DFT results

- AsPO₅ [C2/c]: DFT-r2SCAN shear modulus 80.0 GPa, Young's modulus 200 GPa, Poisson ratio 0.25, density 4.15 g/cm³, hydrostatic bulk modulus 130 GPa, universal anisotropy index 1.3
- C6H3Li2N3O7 [P21]: r2SCAN+rVV10 hole mass (along a) 3.2 m_e, hole mass (along b) 49 m_e
- Co₅Ni₄Pt [P1]: DFT-r2SCAN states at the Fermi level 0.89 per eV per atom
- PdTcBr₆ [C2/m]: r2SCAN+rVV10 mean electron effective mass 1.20 electron masses
- Ba₂Sb [Cmcm]: r2SCAN+rVV10 volume 44.6 Å³ per atom
- Co₃OF₅ [Pmn2₁]: r2SCAN+U mean Bader charge (Co) 1.63 e, mean Bader charge (O) -1.06 e, mean Bader charge (F) -0.77 e
- RbNp(SO₄)₂ [P2₁/c]: r2SCAN+U net magnetic moment 0.33 μB per atom
- Ba3GaS4Br [Pnma]: r2SCAN+rVV10 bulk modulus 45 GPa
- MnBO₃ [C2/c]: r2SCAN+U elastic constant (C11) 277 GPa, elastic constant (C12) 122 GPa, elastic constant (C13) 88.6 GPa, elastic constant (C22) 437 GPa, elastic constant (C23) 103 GPa, elastic constant (C33) 217 GPa
- LaCoAl [P2₁/c]: DFT-r2SCAN colour CIELAB (L*) 75, colour CIELAB (a*) 0.00, colour CIELAB (b*) 1, colour CIELAB (C*) 1
- Ruddlesden–Popper Li₂CaTa₂O₇ [Pnma]: r2SCAN shifted to the HSE06 gap refractive index at 589 nm (along a) 2.02, refractive index at 589 nm (along b) 2.06, refractive index at 589 nm (along c) 2.03
- Ag₂Ga₃ [Fdd2]: DFT-r2SCAN permittivity at 633 nm (ε1) -25, permittivity at 633 nm (ε2) 28